Pt2STe (space group R3m), two-dimensional crystal, 3-layer
functional: PBE+D3(BJ)
remark: doubtful
WF: 4.59 eV

Sb, (11-20) film, about 9 Å thick
functional: PW91
WF: 4.40 eV

CoNiSi2 (space group Pmn21), (010) surface, 5.2 Å film
functional: DFT (r2SCAN)
WF: 5.03 eV

YTh3 intermetallic (space group Pm-3m), (111) surface, 5.7 Å thick
functional: r²SCAN+D3(BJ)
WF: 3.56 eV

tantalum niobium carbide TaNbC2 (space group P-6m2), (11-20) surface, 5.5 Å thick
functional: DFT (LDA)
remark: doubtful
WF: 4.27 eV

face-centered cubic Al (001) surface, 8.0 Å thick
functional: DFT (PBE)
WF: 4.26 eV
measured: work function 4.41 eV (fcc, (001) face)

NbSe4SnTa2Te4, two-dimensional crystal
functional: DFT (PBEsol)
WF: 4.92 eV

iron boride FeB, (001) slab, around 7 angstroms thick, outermost boron swapped out for phosphorus
functional: RPBE
WF: 4.77 eV

Cu, (110) slab, around 8 angstroms thick, outermost copper swapped out for gold
functional: DFT (PBE)
WF: 4.51 eV

Ag2In (space group R3m), (11-20) surface, 7.6 Å film
functional: DFT (LDA)
WF: 4.39 eV

alpha-CaGe2 (11-20) surface, 4.0 Å thick
functional: DFT (PBEsol)
WF: 3.36 eV

FeCoNiAl intermetallic (space group P4mm), (110) surface, 8.1 Å thick
functional: DFT (PBE)
WF: 4.67 eV

hafnium niobium sulfide HfNbS4 (space group P2/m), two-dimensional crystal, 2-layer
functional: PBE+D3(BJ)
WF: 5.37 eV

stumpflite (PtSb), (10-10) surface, 7.3 Å thick
functional: DFT (PBE)
WF: 4.56 eV

full-Heusler MnNi2Sn (110) surface, 4.2 Å thick
functional: DFT (PBEsol)
WF: 4.47 eV

manganese zinc sulfide MnZnS2, (110) slab, ≈7-Å-thick layer, film plane {100} in the underlying cubic frame, outermost Mn exchanged for Sn
functional: DFT (LDA)
WF: 4.03 eV

tantalum vanadium tungsten silicide TaVWSi6 (space group I4mm), (110) surface, 4.5 Å thick
functional: DFT (PBEsol)
WF: 4.46 eV

zirconium tantalum selenide Zr3TaSe8 (space group P2/m), two-dimensional crystal, number of layers: 1
functional: r²SCAN+rVV10
WF: 5.13 eV

PdAg3 (space group P-6m2), (11-20) surface, 4.2 Å film
functional: DFT (r2SCAN)
WF: 4.31 eV

BiGe2Sb3Te8 (space group Cm), two-dimensional crystal, 2-layer
functional: DFT (LDA)
remark: doubtful
WF: 4.55 eV

WMo2 (space group C2/m), (010) surface, 8.9 Å film
functional: DFT (r2SCAN)
WF: 4.76 eV

NbW6 intermetallic (space group C2/m), (110) surface, 4.4 Å thick
functional: DFT (PBEsol)
WF: 4.31 eV

Rh2SiGe (space group Pmc21), (010) surface, 19.3 Å film
functional: DFT (LDA)
WF: 4.89 eV

CaAu2Cd (space group Fm-3m), (110) surface, 9.7 Å film
functional: AM05
WF: 3.02 eV